Calculated properties

With r²SCAN, we obtain for TaSi3C4 [No. 156] (-1.5% uniaxial strain parallel to [11-20]) a mean transverse strain of 0.255 %.

Calculations on Ba6ZrSnO2 [No. 123] (+3% uniaxial strain parallel to [001]) with LDA yield a mean transverse strain of -0.675 %.

Calculations on PbSrTi2O6 [P4mm] (+1.5% uniaxial strain along [110]) with PBEsol yield a mean transverse strain of -0.485 %.

Calculations on MoAsF [R3m] (+1.5% uniaxial strain along [1-100]) with PBE+D3(BJ) yield a mean transverse strain of -0.402 %.

With r²SCAN, we obtain for CdZn2Se3 [No. 156] (+1.5% uniaxial strain parallel to [11-20]) a mean transverse strain of -0.467 %.

With PBE, we obtain for In2GaAlSe6 [R3] (+2% uniaxial strain along [0001]) a mean transverse strain of -0.453 %.

With PBE, we obtain for hexagonal Laves phase TiFe2 (+1.2% uniaxial strain parallel to [0001]) (remark: doubtful) a mean transverse strain of -0.300 %.

Calculations on VTiCN [P4/mmm] (+2% uniaxial strain along [001]) with PBEsol yield a mean transverse strain of -0.363 %.

With r²SCAN, we obtain for Ti2CGe MAX phase [P63/mmc] (+2% uniaxial strain along [0001]) a mean transverse strain of -0.507 %.

With PBEsol, we obtain for ScAlO3 (scandium aluminate) [No. 155] (+1% uniaxial strain parallel to [0001]) a mean transverse strain of -0.237 %.

Calculations on Sr2Cu3O4Br2 [No. 139] (+1% uniaxial strain parallel to [001]) with PBEsol yield a mean transverse strain of -0.093 %.

Calculations on SiGe [P3m1] (-0.5% uniaxial strain along [1-100]) with LDA yield a mean transverse strain of 0.098 %.

Calculations on Ba2TiSnO6 [No. 123] (+1.2% uniaxial strain parallel to [001]) with r²SCAN yield a mean transverse strain of -0.294 %.

With PBE+D3(BJ), we obtain for Mo2S3Te [P3m1] (+1.5% uniaxial strain along [0001]) a mean transverse strain of -0.067 %.

Calculations on Mo3Mn3Pt2 [No. 187] (+1.6% uniaxial strain parallel to [1-100]) with PBEsol yield a mean transverse strain of -0.461 %.

With PBEsol, we obtain for 2H-silicon carbide [No. 186] (+2.4% uniaxial strain parallel to [1-100]) a mean transverse strain of -0.328 %.

Calculations on YScAlN3 [No. 156] (-2.4% uniaxial strain parallel to [1-100]) with LDA yield a mean transverse strain of 0.638 %.

With PBEsol, we obtain for Mn3Fe3Ni4 [No. 123] (+1.2% uniaxial strain parallel to [110]) (remark: doubtful) a mean transverse strain of -0.428 %.

Calculations on stannite-type copper cadmium tin selenide (+1% uniaxial strain parallel to [110]) with r²SCAN yield a mean transverse strain of -0.329 %.

With PBEsol, we obtain for wurtzite zinc telluride (-3% uniaxial strain parallel to [0001]) (remark: doubtful) a mean transverse strain of 0.739 %.

Calculations on PbSi4C7 [No. 174] (-0.75% uniaxial strain parallel to [1-100]) with PBE+D3(BJ) yield a mean transverse strain of 0.163 %.

With PBE, we obtain for CuPt-ordered InGaSb2 (+1% uniaxial strain parallel to [0001]) a mean transverse strain of -0.203 %.

Calculations on Ba2SrTi3O9 [No. 156] (+2% uniaxial strain parallel to [1-100]) with PBE yield a mean transverse strain of -0.568 %.

With PBE+D3(BJ), we obtain for TiSn3Se8 [No. 164] (-2% uniaxial strain parallel to [1-100]) a mean transverse strain of 0.666 %.